Task: estimate the ωB97X-D3(BJ) result for the gas-phase oxidative addition Ru(CO)3 + HF → RuHF(CO)3.
Answer: Hirshfeld charge at the Ru center of the product 0.32 e

Task: estimate the r2SCAN with HSE06 band edges result for substitutional Br on the S site (Br<sub>S</sub>) in ordered ZnSe<sub>0.25</sub>S<sub>0.75</sub> in P-43m (chemically ordered alloy, growth conditions giving the lowest formation energy, Δμ(Br) = -1.57 eV, Δμ(S) = -1.97 eV with respect to elemental Br and S) (remark: not checked against measurements).
Answer: defect formation energy ΔH<sub>D</sub>,q (q = +1, E<sub>F</sub> = E<sub>V</sub>) -1.37 eV, defect formation energy ΔH<sub>D</sub>,q (q = -1, E<sub>F</sub> = E<sub>V</sub>) 4.77 eV and formation energy ΔE<sub>f</sub> with the Fermi level at the center of the bandgap 0.14 eV

Q: What does HISS give for Mg on Ga's site with added H near the interface of pseudomorphic Al0.25Ga0.75N on GaN(0001) (4.0 Å into the Al0.25Ga0.75N from interface 1, the Ga face, (0001), of GaN against Al0.25Ga0.75N) (remark: one site in one model; not checked against measurements)?
A: The binding energy of H relative to a free H atom (positive if bound), charge state 0 before and after binding is 3.92 eV, the energy cost of removing the bound H as a free atom with the Fermi energy at the valence band edge E<sub>v</sub> of GaN is 3.92 eV, the energy cost of removing the bound H as a free atom with E<sub>F</sub> at mid-gap of GaN is 2.36 eV and the BE w.r.t. free H atom (positive = bound, E<sub>F</sub> at GaN CB edge) is 0.33 eV.

Task: estimate the harmonic transition-state theory on rev-vdW-DF2 result for scission of surface-bound CHCCH(CH)O into surface-bound CHCHO and CHC on Ir(100) (remark: this method missed its lab check on barriers).
Answer: log10 k<sub>fwd</sub> (s⁻¹) at 200 °C 6.8, log10 k<sub>fwd</sub> (s⁻¹) at 300 °C 8.0, log10 k<sub>fwd</sub> (s⁻¹) at 400 °C 8.9 and log10 of the reverse reaction rate per site in s⁻¹ at unit coverages and 300 °C 0.5

Q: What does ωB97M-V/C-PCM//B3LYP-D4 give for Ge-Ge bond cleavage by F⁻ in the germanium cluster model GeH<sub>2</sub>(GeH<sub>3</sub>)-GeH<sub>3</sub> in water (1 extra explicit H2O, 1 M etchant, direct path, no adduct) (remark: this method missed its lab check; the change with temperature is unreliable; with so few waters the barrier may be far off; ωB97M-V's barriers for Ge and SiGe are far above those from measured etch rates)?
A: The log10 of the Eyring rate constant per bond (s⁻¹) at 80 °C and 1 M etchant is -4.8.

Q: What does HISS give for substitutional Cd on the Sn site (Cd<sub>Sn</sub>) in tetragonal rutile tin dioxide (total spin moment of 2 μB in the 0 charge state and 1 μB in the -1 charge state) (remark: such values missed their lab check)?
A: The structural relaxation energy of the q = 0 state from the atomic positions of the q = -1 state is 1.09 eV and the structural relaxation energy of the q = -1 state from the atomic positions of the q = 0 state is 1.42 eV.

Q: What does LAK on r2SCAN geometries give for an O atom (bonded to 2 In and 1 Ga; 2.74 Å from the defect) at an O vacancy (charge +2; the missing O was bonded to 2 In and 1 Zn; nearest metals Zn at 2.4 Å, Zn at 2.6 Å, In at 2.7 Å, In at 3.0 Å and In at 3.1 Å) in a-InGaZnO (In:Ga:Zn = 2:1:3) (remark: such values missed their lab check; a learned potential made the glass; the sign means little, as η is near 1)?
A: The nuclear quadrupole coupling constant C_Q of ¹⁷O is -4.51 MHz.

Task: estimate the HSE06 result for a pair made of substitutional Si on the Al site and substitutional S on the N site (Si<sub>Al</sub>–S<sub>N</sub>) in wurtzite aluminum nitride in P6<sub>3</sub>mc (charge +1, spin 1/2, about Cs symmetry, nucleus: S with 3 Al at 2.23 to 2.27 Å and 1 Si at 2.30 Å, part of the defect, 2.3 Å from the atom with the most spin) (remark: the isotropic part lacks core polarization).
Answer: isotropic ³³S hyperfine constant 2.09 MHz and anisotropic ³³S hyperfine parameter b (A∥ = a + 2b) 0.39 MHz